Computed values

Task: estimate the DFT (r2SCAN) result for Sc6PTe5 [C2/m] (remark: metallic, and in good metals electrons carry most of the heat).
Answer: bulk over shear modulus 1.73, longitudinal sound speed 4.62 km/s, transverse sound speed 2.64 km/s, mean sound speed 2.94 km/s, Debye temperature 301 K and minimum lattice thermal conductivity 0.65 W/(m K)